r²SCAN+rVV10 predicts that one V atom on free-standing monolayer 1H-MoS2 with a vacancy of one Mo and three of its S neighbours (cut from the upper face) (where it lands from below) (remark: this method missed its lab check) has a signed height from the midplane of the layer, positive above of -0.21 Å. DD-RSH-CAM predicts that Ag in an interstitial position in cubic O3Y2 (remark: the guest may have taken a host atom's site; this charge state isn't settled) has a nearest-neighbor Ag-O distance (charge state -2) of 2.27 Å. scalar-relativistic LDA gives a pair of neutral Sn and W atoms in vacuum (lowest electronic state found, relative to the separate atoms) (remark: not checked against measurements; lacks spin-orbit coupling, which matters here) a two-body interaction energy at 1.8 Å separation of 6.333 eV, a two-body interaction energy at 2 Å separation of 0.347 eV, a two-body interaction energy at 2.2 Å separation of -2.245 eV and a two-body interaction energy at 2.4 Å separation of -3.217 eV. HSE06 (partly with r²SCAN force constants) + T-matrix and Boltzmann transport predicts that V on Hf's site in monoclinic HfO2 [P21/c] (charge +1, no free-carrier scattering, 1e20 defects/cm³, averaged over directions) (remark: the same calculation in r2SCAN missed its lab check on dopants that give free carriers; the defect's scattering is probably a little low; the host's anharmonic force constants fit less well than usual) has a lattice thermal conductivity suppression (1 − κ_L/κ_L,0) at 300 K of 26 % and a Δ(1/κ) at 300 K of 27 m K/kW. optB88-vdW//rev-vdW-DF2 predicts that CHCHCCH adsorbed on Si-terminated IrSi(011) (axes b < a < c) (remark: the same calculation in rev-vdW-DF2 missed its lab check) has a formation energy with CH4(g) and H2(g) as reference states of 4.63 eV. rev-vdW-DF2 predicts that (CH3)3CN-covered W(110) (1.78 nm² cell) (remark: not checked against measurements) has an adlayer formation energy per adsorbate at 0.6 nm⁻², from CH4(g), NH3(g) and H2(g) of 0.56 eV, an adlayer formation energy per adsorbate at 1.1 nm⁻², from CH4(g), NH3(g) and H2(g) of 0.52 eV, an adlayer formation energy per adsorbate at 1.7 nm⁻², from CH4(g), NH3(g) and H2(g) of 0.51 eV, an adlayer formation energy per adsorbate at 2.2 nm⁻², from CH4(g), NH3(g) and H2(g) of 0.49 eV, an adlayer formation energy per adsorbate at 2.8 nm⁻², from CH4(g), NH3(g) and H2(g) of 0.65 eV and an adlayer formation energy per adsorbate at 3.4 nm⁻², from CH4(g), NH3(g) and H2(g) of 0.85 eV. LAK on r²SCAN geometries predicts that an O atom (bonded to 1 In, 1 Ga and 1 Zn; 2.77 Å from the defect) at interstitial H (charge -1; as a hydroxyl; nearest metals Zn at 2.4 Å, In at 2.6 Å, In at 3.0 Å, Ga at 3.2 Å and Ga at 3.2 Å) in low-density a-InGaZnO4 (ρ = 5.24 g/cm³) (remark: such values missed their lab check; a learned potential made the glass; metals trap two of the electrons, and in HSE06 such forms are almost never as stable as charge +1; includes a lasting rearrangement of the glass) has an electric quadrupole coupling constant C_Q of the O-17 nucleus of 4.66 MHz. HSE06 on r²SCAN+rVV10 geometries predicts that Ca-doped layered hexagonal ZnO (50% of cation sites, layers held flat) (stress-free, one quasi-random Zn24Ca24O48 cell) (remark: not checked against measurements) has a ΔE_VBM with respect to the wurtzite phase (aligned at anion sites) of 0.12 eV and a LUMO level relative to the wurtzite phase's LUMO, aligned at the anions of -0.01 eV. ωB97X-D3(BJ) predicts that gaseous WH(OH)Cl4 has a total dipole moment of 0.69 D. harmonic transition-state theory on rev-vdW-DF2 predicts that the elementary step Ti(HCl)(NH)Cl* → Ti(NH)Cl* + HCl* on TiN(100) with mixed N/Ti termination (remark: this method missed its lab check on barriers; freeing the products takes more than this barrier; a reactant or product has no intact minimum) has a decadic logarithm of the forward rate coefficient in s⁻¹ at 200 °C of 12.0, a decadic logarithm of the forward rate coefficient in s⁻¹ at 300 °C of 12.1 and a decadic logarithm of the forward rate coefficient in s⁻¹ at 400 °C of 12.2. binary-encounter-Bethe (BEB) theory on Hartree-Fock orbitals with an ωB97M-V threshold predicts that gaseous Pt(CO) (name: carbonylplatinum) (remark: not checked against measurements; its ionization threshold is unsure; Hartree-Fock's electronic state may differ from DFT's) has a total EI cross section (70 eV) of 9.20 Å², a total EI cross section (100 eV) of 9.11 Å², a total EI cross section (200 eV) of 7.53 Å², a total EI cross section (500 eV) of 4.60 Å² and a total EI cross section (1000 eV) of 2.83 Å². scalar-relativistic r²SCAN gives an isolated pair of neutral Pd and Sb atoms (lowest electronic state found, relative to the separate atoms) (remark: not checked against measurements) a two-body interaction energy at 0.35 Å separation of 8911.9 eV, a two-body interaction energy at 0.4 Å separation of 6154.8 eV, a two-body interaction energy at 0.45 Å separation of 4451.4 eV, a two-body interaction energy at 0.5 Å separation of 3315.5 eV, a two-body interaction energy at 0.6 Å separation of 1889.2 eV and a two-body interaction energy at 0.7 Å separation of 1084.8 eV. r²SCAN gives S at the Σ3 (111)[1-10] symmetric tilt grain boundary in bcc Mo (interstitial, 2.91 solute atoms per nm²) a min. S-Mo interatomic distance, d_min of 2.27 Å, a S solute Bader net charge of -1.18 e and a normal expansion relative to the clean grain boundary of 0.31 Å. ωB97M-V//ωB97X-D3(BJ) gives gaseous SeEtCl (name: chloro(ethyl)selenium) a Se 4p character of the excess-electron orbital in the relaxed anion of 64 %, a Cl 3p character of the excess-electron orbital in the relaxed anion of 31 % and a root-mean-square radius of the excess electron's orbital at the optimized anion geometry of 2.0 Å. transition-state theory with Eckart tunneling on r²SCAN-D4//ωB97X-D3(BJ) predicts that the gas-phase reaction Hf(CH3O)3Cp + Si(OH)(CH3)(OSiH3)2 → Hf(OSi(CH3)(OSiH3)2)(CH3O)3 + CpH (second reactant: a molecular model of a silanol beside a methyl; surface modeled: a low-k organosilicate) (remark: not checked against measurements; another of the model's groups binds in the highest saddle, which may lie too low) has a common logarithm of the high-pressure limiting rate coefficient in cm³ molecule⁻¹ s⁻¹ at 100 °C of -19.9, a common logarithm of the high-pressure limiting rate coefficient in cm³ molecule⁻¹ s⁻¹ at 200 °C of -19.6, a common logarithm of the high-pressure limiting rate coefficient in cm³ molecule⁻¹ s⁻¹ at 300 °C of -19.4 and a common logarithm of the high-pressure limiting rate coefficient in cm³ molecule⁻¹ s⁻¹ at 400 °C of -19.2. RPBE//rev-vdW-DF2 gives Br3Zr [P6_3/mcm] (remark: not checked against measurements; has imaginary modes; open d shells are described poorly without a U) a Gibbs free energy of formation at 200 °C from solid Zr and Br2 gas at 1 bar (harmonic approximation) of -1.077 eV atom⁻¹, a Gibbs free energy of formation at 300 °C from solid Zr and Br2 gas at 1 bar (harmonic approximation) of -1.020 eV atom⁻¹ and a Gibbs free energy of formation at 400 °C from solid Zr and Br2 gas at 1 bar (harmonic approximation) of -0.963 eV atom⁻¹.